Simulation summary

Formula & Space group & System & experiment & Theory & Result \\
\hline
zinc metastannate & C2/m, #12 & point defect N_O (next to 2 Sn and 1 Zn), 8.33% N & - & DFT (PBEsol) & lattice parameter along the a axis 12.88 Å; unit-cell edge length b 3.248 Å; unit-cell parameter c 6.092 Å; ⟨dNN⟩ (dopant site, 3-fold coordination) 2.041 Å; atomic volume change ΔΩ/Ω0 0.938 % \\
TiMo (100) & Cmmm, #65 & 10.9 Å film & - & DFT (LDA) & γ_surf 2.9 J m-2 \\
TiMoAl₆ & C2/m, #12 & neutral point defect Va_Al (next to 8 Al, 3 Mo and 1 Ti), 24-atom cell & - & DFT (PBEsol) & average DOS within approximately ±0.4 eV of the Fermi level 0.418 states/eV per atom \\
Hf₃ZnN & Cmcm, #63 & point defect O_N, 1 in 6 & - & DFT (r2SCAN) & average DOS within approximately ±0.4 eV of the Fermi level 0.537 states/eV per atom \\
InGaAl₄N₆ & R3, #146 & - & - & DFT (PBE) & V/N 12 A^3/atom \\
ZrVC₂ (110) & P4/mmm, #123 & 4.4 Å film & - & DFT (PBEsol) & average DOS within approximately ±0.2 eV of the Fermi level 0.628 states/eV per atom \\
MgCd3Zn2O6 & P3m1 & neutral O vacancy (site 3 of 6), 36-atom cell, from the pure elements & - & DFT (PBE) & E_form 3.2 eV \\
hcp Ni & P63/mmc & (11-20) surface, 3.7 Å film & Ni (phase not stated): mean surface energy = 1.81 J/m² (at melting point) & PET-OMat-S (machine-learned potential) & γ_surf 2.4 J m-2 \\